Q: What does DFT (LDA) give for AlB2N3 in Cm (+1% isotropic strain within the (001) plane)?
A: The mean atomic volume is 9 Å³/atom.

Q: What does DFT (PBEsol) give for Ru4NiPdAl4 in Amm2?
A: The formation enthalpy is -0.4 eV per atom.

Q: What does hybrid DFT (HSE06) give for In2N (indium nitride) in R-3m (remark: without LO-TO splitting)?
A: The highest Γ-point phonon frequency is 311 cm-1.

Task: estimate the DFT (PBEsol) result for TiIrPtFe in Pmmm.
Answer: Poisson's ratio (Voigt–Reuss–Hill average) 0.247, isotropic aggregate VP 5.145 km/s, shear sound speed (polycrystalline) 2.984 km/s and Debye temperature ΘD from the average sound velocity 412.8 K

Q: What does DFT (PBEsol) give for CrRu2 intermetallic in I4/mmm?
A: The bulk elastic modulus is 315 GPa.

Q: What does DFT (PBEsol) give for Sc2AsPO6 in R3m?
A: The average high-frequency dielectric constant is 3.954, the static refractive index n(0) averaged over directions is 1.988 and the optical birefringence (extraordinary minus ordinary) is -0.137.

Q: What does DFT (PBEsol) give for SrPdIrGe2 (strontium palladium iridium germanide) in I-4m2?
A: The mean atomic volume is 19 Å³/atom.

Q: What does DFT (PBEsol) give for Ba3Pt3Al2ZnIn3 in Cm?
A: The bulk elastic modulus is 57 GPa.

Q: What does r²SCAN+SOC give for antiperovskite Co4N (-2% uniaxial deformation along [111])?
A: The net magnetic moment μ is 1.3 μB/atom.

Task: estimate the DFT (LDA) result for Au2In intermetallic in Fd-3m.
Answer: mean atomic volume 19 Å³/atom

Q: What does PBEsol+DMFT give for La2GaNiB2N2 in P-4m2?
A: The maximum dynamically screened moment of a d shell in the paramagnetic state is 0.074 Bohr magnetons, the largest equal-time local magnetic moment of any d shell is 1.030 Bohr magnetons and the quasiparticle mass renormalization is 1.111.

Task: estimate the SevenNet-0 (machine-learned potential) result for CeScSi (cerium scandium silicide) in I4/mmm (-3% isotropic strain within the (001) plane).
Answer: lowest optical phonon frequency at Γ (imaginary shown as negative) 64.07 cm-1

Q: What does DFT (PBEsol) give for Ca2La4Mn2ON in I4/mmm?
A: The formation enthalpy is -0.6 eV per atom.

Task: estimate the r²SCAN+SOC result for CaScAu2Ga2 intermetallic in P-3m1 (at 2 GPa).
Answer: mean atomic volume 20 Å³/atom

Task: estimate the DFT (PBEsol) result for Mg3TiRh4 intermetallic in R-3m.
Answer: intrinsic resistivity at 300 K 7 uOhm cm

Q: What does DFT (r2SCAN) give for Zn5S2Se3 in Imm2 (+2.4% uniaxial deformation along [010], cell otherwise fixed) (remark: without LO-TO splitting)?
A: The highest Γ-point phonon frequency is 312 cm-1.

Q: What does hybrid DFT (HSE06) give for Mg3SSeTe in Cm?
A: The electron effective mass is 0.22 m₀.

Q: What does LAK give for Zr6CO2 in P-31m?
A: The DOS within ~0.2 eV of EF is 0.717 states/eV per atom.

Task: estimate the DFT (LDA) result for spinel MgGa2O4 in Fd-3m (remark: doubtful: it includes the strain energy of another functional's geometry).
Answer: formation enthalpy -2.6 eV per atom

Task: estimate the hybrid DFT (HSE06) result for CaZrP (calcium zirconium phosphide) in P4/nmm.
Answer: DOS within ~0.2 eV of EF 0.207 states/eV per atom

Task: estimate the hybrid DFT (HSE06) result for KY2NbO6 (potassium yttrium niobium oxide) in C2/m (in the unit cell of KLa2NbO6).
Answer: average nearest-neighbour interatomic distance 2.102 angstrom and first-shell ⟨d⟩ at the Y site 2.467 angstrom

Task: estimate the DFT (PBEsol) result for AgCuHgSiTe4 in I-4.
Answer: lowest optical phonon frequency at Γ (imaginary shown as negative) 28.16 cm-1

Task: estimate the HISS result for Ca2ZnGa3Al4 intermetallic in P-4m2.
Answer: mean atomic volume 20 Å³/atom

Task: estimate the hybrid DFT (HSE06) result for Mo2W5 intermetallic in R-3m (in the unit cell of Ta2W5).
Answer: theoretical Eg 0.0 eV